Calculated properties

Within DD-PBE0 on HSE06 geometries, a substitutional W atom in diamond-cubic germanium (Fd-3m) (at the measured lattice, charge -1, spin 1/2, about D2d symmetry, nucleus: Ge with 4 Ge at 2.45 Å, 8.01 Å from the atom with the most spin, mean of 4 alike) (remark: the isotropic part lacks core polarization) is found to have an isotropic hyperfine coupling A_iso of the ⁷³Ge nucleus of -0.97 MHz and a ⁷³Ge axial hyperfine parameter b (defined by A∥ = a + 2b) of -0.10 MHz. Ru at the Ge position in rutile germania (charge 0, spin 1, about D2h symmetry, nucleus: Ge with 6 O at 1.86 to 1.92 Å, 2.91 Å from the atom with the most spin, mean of 2 alike) was studied in hybrid DFT (HSE06) (remark: the isotropic part lacks core polarization), where its isotropic hyperfine coupling A_iso of the ⁷³Ge nucleus equals 3.07 MHz and its ⁷³Ge axial hyperfine parameter b (defined by A∥ = a + 2b) equals 0.08 MHz.